Simulation summary

Within HSE12s, a neutral In self-interstitial in La₄InTe₃ in I4/mmm, #139 (periodic cell with 32 atoms) is found to have a D(E) averaged from about 0.4 eV below to about 0.4 eV above E_F of 0.397 states/eV per atom.
Within GW (G₀W₀@HSE06), Li₂SiF₆ in P321, #150 is found to have a computed band gap of 13.8 eV.
Within r2SCAN, Mn3Si in Fm-3m is found to have a D(E) averaged from about 0.4 eV below to about 0.4 eV above E_F of 0.680 states/eV per atom, a spin polarization near the Fermi level of 42.56 % and a maximum site-projected spin moment of 2.858 μB. As measured, it has an ordered moment of 0.19 μB (D0_3, for Mn, 4.2 K, B/D sites).
Ga₂SnBi₂(101) in I4/mmm, #139 (t_film = 11.2 Å) was studied in PBEsol (remark: doubtful), where its D(E) averaged from about 0.2 eV below to about 0.2 eV above E_F equals 0.503 states/eV per atom.
Within r2SCAN, Ba₂Au in Fd-3m, #227 is found to have a D(E) averaged from about 0.4 eV below to about 0.4 eV above E_F of 0.885 states/eV per atom.
Within PBEsol, a neutral Zn vacancy in a sheet of ZnBr2 (36-atom cell) is found to have a computed largest E_g near the Fermi energy of 1.856 eV and a computed gap between the highest occupied and lowest unoccupied levels of 1.038 eV.
Within HSE06, Al on the Zn site (site 1 of 8) in ordered ZnS₀.₅Te₀.₅ in P3m1, #156 (1/24 substitution) is found to have a computed largest E_g near the Fermi energy of 0.972 eV and a computed gap between the highest occupied and lowest unoccupied levels of 0.000 eV. Experimentally, undoped ZnS0.5Te0.5 (alloy) has a band gap of 2.36 eV.
Within r2SCAN, the (001) surface of Sr3In2P4 in Pnnm (6.4 Å film) is found to have a computed band gap of 0.2 eV.
Within HSE06, SnS(100) in I4/m, #87 (t_film = 11.1 Å) is found to have an average distance from each atom to its closest neighbor of 2.575 angstrom, a slab thickness between the outermost nuclei of 8.728 angstrom and a closest atom–atom distance of 2.565 angstrom.
Within LDA, a neutral H vacancy (6-fold site) in Cs₃CdH₅ in I4/mcm, #140 (36-atom supercell, elemental reference states) (remark: doubtful: it includes the strain energy of another functional's geometry) is found to have an E_form of 0.7 eV.
Within PBEsol+SOC, BaPt₂Al₂(100) in P4/nmm, #129 (t_film = 11.1 Å) is found to have a work function Φ of 3.4 eV.
Si on the C site (next to 3 Ti and 3 Zr) in Zr₂Ti₂VC₅ in R-3m, #166 (1/20 substitution) was studied in r2SCAN, where its unit-cell edge length a equals 3.184 angstrom, its c-axis length equals 38.71 angstrom, its avg. dopant–NN distance (6 neighbors) equals 2.418 angstrom and its lattice volume change on a per-atom basis equals 2.584 %.
A neutral Cd vacancy (site 2 of 2) in Cd2HgZn2S5 in Cm (30-atom cell, from the pure elements) was studied in PBEsol+D3 (remark: doubtful: it includes the strain energy of another functional's geometry), where its E_form equals 4.1 eV.
CsTlTaCl₆ in P3m1, #156 was studied in PET-OMat-S (machine-learned potential), where its formation energy equals -1.6 eV per atom.
Sc on the Ca site (11-fold site) in Ca₃SiO in Imma, #74 (4.17% Sc doping) was studied in PBEsol (remark: doubtful), where its total magnetization of the cell equals 0.109 μB and its maximum site-projected spin moment equals 0.034 μB.
Within HSE06, neutral antisite Y on the Zn sublattice in YIrZn in Cmcm, #63 (36-atom supercell, elemental reference states) (remark: doubtful: it includes the strain energy of another functional's geometry) is found to have an E_form of 0.5 eV.
Hg on the Au site (next to 2 Au, 3 In and 4 Sb) in Au₄In₃Sb in Pmm2, #25 (1/16 substitution) was studied in r2SCAN+SOC (remark: doubtful: it includes the strain energy of another functional's geometry), where its substitutional energy equals 0.4 eV.
Y₂RuNi(110) in P4/mmm, #123 (t_film = 7.1 Å) was studied in r2SCAN, where its D(E) averaged from about 0.2 eV below to about 0.2 eV above E_F equals 0.874 states/eV per atom.
Within PBEsol, Pt on the Ni site in CoPd₂Ni in Cmmm, #65 (1/8 substitution) is found to have a D(E) averaged from about 0.4 eV below to about 0.4 eV above E_F of 1.342 states/eV per atom, a spin polarization near the Fermi level of -65.31 %, a total magnetization of the cell of 26.26 μB and a maximum site-projected spin moment of 1.995 μB.
MgTaRh₂(100) in I4/mmm, #139 (t_film = 4.2 Å) was studied in HSE06, where its D(E) averaged from about 0.2 eV below to about 0.2 eV above E_F equals 0.613 states/eV per atom.
Ca₃Mn₆S₂I₁₆ in C2/m, #12 (near pair) was studied in LDA (remark: doubtful: it includes the strain energy of another functional's geometry), where its pair binding energy (negative = bound) equals -0.468 eV.
A thin film exposing the (110) face of Y₄AgAl₃ (t ≈ 10 Å, outermost Al atoms replaced with In) was studied in HISS, where its computed band gap equals 0.0 eV.
I substituting for Se in Zn3Se2Te in Imm2 (1 in 10) was studied in LDA (remark: doubtful: it includes the strain energy of another functional's geometry), where its substitutional energy equals 1.5 eV.
Within HSEsol+SOC, CaTi₂WO₈(010) in C2/m, #12 (t_film = 9.6 Å) is found to have an electron affinity χ of 4.8 eV.